DFT results

Compound, Symmetry, Case, Functional, Remark, Result
Y6Ir3CoNi2Zn3, Imm2, -, r²SCAN, -, mean density of states in a window of roughly ±0.4 eV centred on EF 0.611 states/eV per atom
TiSn2S6, P-31m, -, LDA, -, mean density of states in a window of roughly ±0.2 eV centred on EF 0.148 states/eV per atom
SnGeSeTe, Pmmm, pressure: 4 GPa, HSE06, -, theoretical E_gap 0.00 eV
CrCo2Sn, Fm-3m, same cell size and shape as CrRh2Sn, optB86b-vdW, -, mean density of states in a window of roughly ±0.2 eV centred on EF 0.816 states/eV per atom; mean Fermi speed 1.776 10⁵ m/s; spin polarization P close to the Fermi level 78.26 %; largest local spin magnetic moment μ_spin 2.474 μ_B
Hf4S, Pm-3m, -, MACE-MPA-0 (machine-learned potential), -, E_f -0.38 eV/atom
FePd6Sb, P4/mmm, -, PET-OMat-S (machine-learned potential), -, elastic stiffness constant C44 61.62 GPa; Poisson's ratio (Voigt–Reuss–Hill average) 0.349; longitudinal wave speed cL in a polycrystal 4.467 km/s; vt (polycrystal) 2.151 km/s; elastic-constant Debye temperature TD 287.8 K
CsLiInBi, R3m, -, LDA, -, volume per atom 34.3 Å³ per atom
CdSnSeTe, P3m1, -, rVV10, -, E_f -0.28 eV/atom
TlInMnSnI6, R3, -, HSE06, -, theoretical E_gap 2.14 eV
Sr2LaNbO6, C2/m, -, SCAN+rVV10, -, theoretical E_gap 3.68 eV
Cu2In2SSe3, P1, -, PET-OMat-S+D3(BJ) (machine-learned potential), without LO-TO splitting, highest-frequency Γ mode without LO–TO splitting 298 1/cm
BaNiC2O6, R-3m, -, r²SCAN, not the ground state; doubtful, electron effective mass m* 1.74 mₑ